Computed values

With DFT-LDA, we obtain for a neutral V_Mg center in AgMg (space group Pm-3m, No. 221) a change of the net moment by a vacancy of 0.00 μB. Calculations on Zr3Sb (space group Pm-3n, No. 223) with r2SCAN+rVV10 yield a magnetic moment of 0.00 μB per atom. Calculations on Sc4V23CuGe24 (space group C2) with r2SCAN meta-GGA yield a largest atomic moment of 0.65 μB, a magnetisation of 0.00 T and a size of the spin polarisation at Fermi level of 2 %. With r2SCAN0, we obtain for Ca7AgO16 (space group P1, No. 1) a volume of 12.4 Å³ per atom. With r2SCAN meta-GGA, we obtain for a neutral V_Ba center in InAg3Ba2 (space group Cm, No. 8) (Ba-rich) a formation energy of 2.07 eV. With r2SCAN+rVV10, we obtain for the Ni4Sb3Te5 (3-1-21) surface (space group R3, No. 146) (no spin) a surface energy of 0.70 J/m². With r2SCAN+rVV10, we obtain for barium monoaluminate (space group P6_322, No. 182) a magnetic moment of 0.00 μB per atom. Calculations on Ti2PSe (space group P-6m2) with r2SCAN meta-GGA yield a density of 5.11 g/cm³, a cohesive energy of 5.07 eV/atom and a states at Fermi level of 0.616 per eV per atom. Calculations on a Cl_i center in Ga2Ti3N (space group P4_132, No. 213) with r2SCAN meta-GGA (remark: with one N atom pushed out of its site) yield a volume that one added Cl atom takes up of 25.6 Å³. With r2SCANh, we obtain for SnTi7Ca32N32 (space group P1, No. 1) a magnetic moment of 0.00 μB per atom. With r2SCAN meta-GGA, we obtain for the Ta2S (001) surface (space group Pbcm, No. 57) a surface energy of 0.70 J/m². With r2SCAN meta-GGA, we obtain for Ir5LaSi2 (space group Immm, No. 71) a bulk modulus of 229 GPa. Calculations on platinum silicide (space group P4/nmm, No. 129) with r2SCAN meta-GGA yield a shear modulus of 92 GPa and a Young's modulus of 238 GPa. Calculations on WSi (space group P4/nmm, No. 129) (compare: mixture) with DFT-LDA yield a volume in LDA of 13.67 Å³ per atom and a formation energy in LDA of -0.333 eV per atom. With r2SCAN meta-GGA, we obtain for the Hf8Cr8CuAg7S32 (001) surface (space group Fmm2, No. 42) (remark: may be polar) a surface energy of 0.67 J/m². Calculations on InLuO3 (space group Pba2, No. 32) (no spin) with HSE06 hybrid DFT yield a formation energy of -2.64 eV per atom. With RPBE, we obtain for the alpha-Rh2As (110) surface (slab: large) an adsorption energy of CH3 by RPBE of 0.94 eV. Calculations on PbAu3O6 (space group R-3) with HSE06 hybrid DFT yield a computed band gap of 0.80 eV. Calculations on La11V4O26 (space group P-1) with r2SCAN+U yield a volume of 16.0 Å³ per atom. With G₀W₀@r2SCAN, we obtain for Zn2MgTe2Se (space group Cmc2_1, No. 36) (start: r²SCAN) a least direct gap by G0W0 from r2SCAN of 3.13 eV and an excess of the least direct gap over the band gap by G0W0 from r2SCAN of 0.00 eV. Calculations on monoclinic vanadium(III) oxide with r2SCAN meta-GGA yield a largest atomic moment of 1.37 μB, a magnetisation of 0.00 T, a size of the spin polarisation at Fermi level of 0.00 % and a lead of parallel spins over the best other order of -22 meV per magnetic atom. In experiments on V2O3 (C2/c), the ordered moment is 1.2 μB (monoclinic, for V, neutron diffraction). Calculations on the GaSrAsO (010) surface (space group Cmcm, No. 63) with r2SCAN+rVV10 (remark: the crystal distorts in a learned potential) yield a semilocal ionisation energy of 4.84 eV and a semilocal electron affinity of 4.21 eV. With r2SCAN meta-GGA, we obtain for FeCoNi3 (space group Cmcm) a formation energy of -0.08 eV per atom. With r2SCAN meta-GGA, we obtain for HfMgSc2 (space group P-6m2, No. 187) a volume of 23.9 Å³ per atom.